{"compound": "MgAg", "space_group": "R-3m", "method": "PBEsol", "N(E) within ~0.4 eV of E_F [states/eV per atom]": 0.319}
{"compound": "Pb4SSe2Te", "space_group": "Pmm2", "system": "neutral Se vacancy (site 2 of 2), 32-atom cell, from the pure elements", "method": "optB88-vdW", "defect formation energy [eV]": 2.26}
{"compound": "CoNiSi4", "space_group": "R-3m", "system": "(11-20) surface, 3.8 Å film", "method": "PBE", "WF [eV]": 4.44}
{"compound": "monoclinic strontium tungstate", "space_group": "C2/c, monoclinic", "method": "HSE06", "calculated largest eigenvalue gap in the neighborhood of the Fermi level [eV]": 5.923, "calculated highest occupied to lowest unoccupied eigenvalue gap [eV]": 5.923}